Formula & Theory & Remark & Energy barrier for the surface reaction from the adsorbed initial state [eV] \\
\hline
the reaction Ru(C2H5)Cp(CO)* → Ru(C2H5)(Cp)* + CO* on Ru(0001) & r2SCAN+rVV10//rev-vdW-DF2 & the same calculation in rev-vdW-DF2 missed its lab check & 0.22 \\